Calculated properties

[PBEsol] SiGe2N4 [P21/m]: length of lattice vector a = 7.884 Å, length of lattice vector b = 3.024 Å, cell length c = 7.916 Å, D_calc = 4.642 g/cm³, ⟨dNN⟩ = 1.778 Å, angle between the a and c axes of the conventional cell = 119.6 °